| compound | symmetry | case | functional | shortest distance between the two Ni atoms [Å] |
|---|---|---|---|---|
| Zr6NiSi5 | #2 | distant dopant pair | DFT (r2SCAN) | 4.397 |